First-principles data

rock salt stannous selenide [Fm-3m] ((001) biaxial strain, ε = -2%) was studied in DFT (PBE), where its energy relative to the unstrained cell equals 9.926 meV/atom and its mean in-plane stress, positive in tension equals -3.032 GPa. InGaAlAs3 [P3m1] (+5.4% shear strain between [0001] and [11-20]) was studied in GFN1-xTB (tight binding), where its energy relative to the unstrained cell equals 2.808 meV/atom and its shear stress equals 0.737 GPa. Within GFN1-xTB (tight binding), wurtzite indium monoarsenide [P6<sub>3</sub>mc] ((11-20) biaxial strain, ε = -1%) is found to have an energy relative to the unstrained cell of 1.267 meV/atom and a mean in-plane stress, positive in tension of -0.721 GPa. Within Vashishta (force field), zinc blende indium monophosphide ((001) biaxial strain, ε = +2.4%) is found to have an energy relative to the unstrained cell of 8.200 meV/atom and a mean in-plane stress, positive in tension of 2.060 GPa. Within DFT (PBE), Cd5Sn [R32] (+2% biaxial strain in the (0001) plane, other dimensions held) (remark: doubtful) is found to have an energy relative to the unstrained cell of 6.477 meV/atom. Within PBE+D4+SOC, Hg2 S1 Te1 [P-4m2] (under uniaxial strain of +1.5% in the [001] direction) is found to have an energy relative to the unstrained cell of 0.431 meV/atom and a uniaxial stress, positive in tension of 0.323 GPa. A two-dimensional crystal of Nb1 Re1 S6 W1 (uniaxial ΔL/L<sub>0</sub> = +1% along the in-plane direction orthogonal to a shortest lattice vector) was studied in DFT (PBE), where its energy relative to the unstrained cell equals 1.089 meV/atom and its uniaxial stress, positive in tension equals 1.198 N/m. Co1 Fe2 Pd1 [P4/mmm] (under uniaxial strain of -2.4% in the [001] direction) was studied in SevenNet-l3i5 (machine-learned potential) (remark: doubtful: it relaxed to a cell whose proportions differ from the given one's by over 8%), where its energy relative to the unstrained cell equals 1.801 meV/atom and its uniaxial stress, positive in tension equals -1.628 GPa. Mo2 Se1 Te7 W2 [P3m1] ((0001) biaxial strain, ε = -1%) was studied in rev-vdW-DF2, where its energy relative to the unstrained cell equals 2.600 meV/atom and its mean in-plane stress, positive in tension equals -1.654 GPa. Ca1 O4 Zn3 [Amm2] ((010) biaxial strain, ε = -1%) was studied in DFT (PBEsol), where its energy relative to the unstrained cell equals 1.689 meV/atom and its mean in-plane stress, positive in tension equals -1.864 GPa. Ag4 Br5 Na1 [C2/m] ((001) biaxial strain, ε = +2.4%) was studied in MACE-MPA-0 (machine-learned potential), where its energy relative to the unstrained cell equals 3.304 meV/atom and its mean in-plane stress, positive in tension equals 0.802 GPa. Ge4 Hf1 N8 Si1 [R3m] ((10-10) biaxial strain, ε = +0.8%) was studied in DFT (PBEsol), where its energy relative to the unstrained cell equals 1.753 meV/atom and its mean in-plane stress, positive in tension equals 3.469 GPa. Within r2SCAN+D3(BJ)-ATM, As1 H1 Li4 [I4<sub>1</sub>/a] (-2.25% [001] uniaxial strain, lateral dimensions fixed) is found to have an energy relative to the unstrained cell of 1.859 meV/atom and a uniaxial stress, positive in tension of -1.821 GPa. Within DFT (PBE), CaCO3 [Ama2] (+2% biaxial strain in the (001) plane) is found to have an energy relative to the unstrained cell of 2.528 meV/atom and a mean in-plane stress, positive in tension of 1.690 GPa. scandium orthoaluminate [R3c] (under uniaxial strain of -1% in the [1-100] direction) was studied in MACE-MPA-0+D3(BJ) (machine-learned potential), where its energy relative to the unstrained cell equals 0.935 meV/atom and its uniaxial stress, positive in tension equals -3.010 GPa. SnGe2SiO8 [C2] (+3% biaxial strain in the (100) plane, other dimensions held) was studied in DFT (PBEsol), where its energy relative to the unstrained cell equals 2.277 meV/atom and its mean in-plane stress, positive in tension equals 1.126 GPa.